DFT results

amorphous In-Ga-Zn oxide (In:Ga:Zn = 2:1:1), O atom (bonded to 4 In at 2.17 to 2.26 Å), defect-free, quenched sample 3 by r2SCAN with semicore states (remark: such values missed their lab check; a learned potential made the glass) -> ¹⁷O quadrupolar coupling constant C_Q 2.61 MHz
ZnO, Si_Zn–V_Zn pair, charge +1, spin 1/2, about C1 symmetry, nucleus: Zn with 4 O at 1.94 to 2.00 Å, 2.0 Å from the atom with the most spin, the higher in isotropic coupling's size of 2 such by DD-PBE0 on HSE06 geometries -> quadrupole coupling constant of ⁶⁷Zn 16.7 MHz, ∫(ρ↑ − ρ↓) dV over the atom's Voronoi cell 0.006 electrons
bare copper(111), reaction Ru(tmm)(CO)3 → Ru(CO)3* + tmm* (Ru(tmm)(CO)3 = tricarbonyl(trimethylenemethane)ruthenium) at a full inhibitor layer of CF3COOH (bound by CF3COOH → C2O2F3* + ½ H2; 6.1 per nm²), surface cell area 1.48 nm², p = 10 Pa by transition-state theory on r2SCAN+rVV10 (remark: not checked against measurements; a surface atom is drawn up, over an unknown barrier; from a constrained structure, not a true saddle; the final products' energy is unknown; with estimated vibrations) -> log10 of net reaction events per site per second at 150 °C, disregarding competing reactions -41.5, log10 of net reaction events per site per second at 250 °C, disregarding competing reactions -33.6, log10 of net reaction events per site per second at 350 °C, disregarding competing reactions -28.3
Nb (space group Im-3m), slip by [001] on (100) by DFT-r2SCAN -> slip vector magnitude 3.304 Å
β-Ga2O3:Ti (C2/m) with [Ti] = 3.2×10²¹ cm⁻³ (8.33% of the Ga sites), uncharged dopants in a regular array, each next to 6 oxygen atoms, r2SCAN lattice as before doping, SOC ignored by DFT-r2SCAN (remark: not checked against measurements; one dopant per cell can't show mixed charge states; dopant states pin the Fermi level, so the carrier count is an estimate) -> no. of mobile electrons per dopant atom 0.03
one Li adatom on free-standing graphene with an alternating N,O rim-substituted divacancy (4 substituted sites) by r2SCAN+rVV10 (remark: not checked against measurements; the atom falls into the opening, which then holds it; leaving the opening costs more) -> through-sheet diffusion barrier from where the atom lands 0.00 eV
gaseous GaCl2I, name: dichloroiodogallium by ωB97M-V//ωB97X-D3(BJ) -> Ga 4s weight in the excess-electron MO of the relaxed anion 34 %, Cl 3p weight in the excess-electron MO of the relaxed anion 21 %, Ga 4p weight in the excess-electron MO of the relaxed anion 20 %, I 5p weight in the excess-electron MO of the relaxed anion 18 %, weight of the relaxed anion's excess-electron orbital outside the span of the occupied free-atom shells 7 %, excess-electron orbital RMS radius (optimised anion) 2.2 Å
clean monoclinic ZrO2(-111) surface, F atom (in C4F4; bonded to C, and to Zr of the surface) of reacted hexafluorobutadiene (split into C4F4 (on O and Zr) and 2 × F (on Zr)), coverage = 0.75/nm2 by r2SCAN+rVV10 (remark: other products may be lower) -> F-C bond distance 1.48 Å, distance from adsorbate F to the bonded surface Zr atom 2.40 Å, height h above the top non-H atom of the adsorbate-free slab 1.1 Å